{"formula": "adsorbate-free Ag (111) facet", "case": "surface Ag atom (bonded to 9 Ag, and to Cl of the adsorbate; level with the adsorbate-free surface's top heavy atom; one of 3 alike) beside the adsorbed product of the step TiCl4 → TiCl3* + Cl*, coverage 0.87 per nm²", "xc": "r2SCAN ΔSCF on r2SCAN+rVV10 geometries", "remark": "its lab check passed, but had no case like this; the product may have lower forms", "Ag 3d5/2 core-level binding energy relative to E_F (calibrated against one experimental peak) [eV]": 368.09, "Ag 3d5/2 core-level shift with respect to the substrate line [eV]": -0.22, "Ag 3d5/2 CLS in the initial-state approximation, relative to the substrate peak [eV]": -0.38, "Ag 3d5/2 final-state shift vs. the substrate line [eV]": 0.16}